| Crystal | Case | Theory | Remark | ΔEB(Ga 1s, initial state) with respect to the pristine-film Ga average [eV] | Ga 1s BE shift (initial state only, same atom, defective minus pristine) [eV] |
|---|---|---|---|---|---|
| amorphous GaZnO_x (Ga/Zn = 5/1) | Ga atom (bonded to 5 O; 3.89 Å from the defect) at interstitial H (charge -1; as H on metal; nearest metals Ga at 1.6 Å, Zn at 1.9 Å, Ga at 3.0 Å, Ga at 3.2 Å and Ga at 3.2 Å) | DFT (r2SCAN) | not checked against measurements; a learned potential made the glass; usually not the lowest form at this charge; without the cell's charged background, about 0.2 eV higher per unit of positive charge; with the core hole its sign may differ | -0.39 | 0.02 |